Computed values

1. YAuAgIn, film with its surfaces parallel to the (110) planes, about 10 Å thick, with Cu for the outermost Ag: vdW-DF-C09 work function 3.5 eV
2. TiAgCuGa in F4̄3m, cubic: PBEsol volume 15 Å³/atom